{"compound": "4H-SiC", "system": "V_Si, +2 charged defect on a quasi-cubic Si site of the 4H lattice", "method": "hybrid DFT (HSE06)", "remark": "rough, as its electronic state depends on the k-points; a lower structure may have been missed; this charge state may not be the stable one", "d(vac–C) for the 3 C atoms closest to the vacancy [angstrom]": 2.11, "d(vac–C) for the 4th nearest C atom [angstrom]": 2.17}
{"compound": "amorphous In-Ga-Zn oxide (In:Ga:Zn = 2:1:1)", "system": "nearest metal to an H on metal at an O vacancy holding one H (charge +1)", "method": "DFT (r2SCAN)", "remark": "such values missed their lab check; a learned potential made the glass; some sites include a lasting rearrangement of the glass", "magnitude of the ⁶⁷Zn quadrupole coupling constant C_Q, averaged over 6 sites where the metal is Zn [MHz]": 21.2, "6-site minimum of the magnitude of C_Q = eQV_zz/h for Zn-67 where the atom in question is Zn [MHz]": 15.4, "upper end of the range of ⁶⁷Zn C_Q magnitudes across 6 sites occupied by zinc [MHz]": 32.1, "⁶⁷Zn NQCC (C_Q) magnitude scatter (1σ, N = 6 Zn sites) [MHz]": 5.9}
{"compound": "bcc-Mo(110)/B1-TiN(001)/bcc-Mo(110) trilayer with 6 atomic layers of TiN", "system": "layers given from bottom to top, coincidence supercell of 7:5:7 surface cells, strain ≤ 2.6%, close-packed directions rotated by 9° then 9° from one crystal to the next", "method": "DFT (r2SCAN)", "remark": "an idealized interface", "d_int (TiN to upper Mo) [angstrom]": 2.13, "shortest interfacial N-Mo distance, TiN to top Mo [angstrom]": 2.12, "shortest interfacial Ti-Mo distance, TiN to top Mo [angstrom]": 2.55}
{"compound": "gas-phase dissociation BMe3(NMe3) → BMe2(NMe3) + CH3", "method": "r2SCAN-D4//ωB97X-D3(BJ)", "remark": "not checked against measurements", "0 K bond dissociation energy [eV]": 3.65}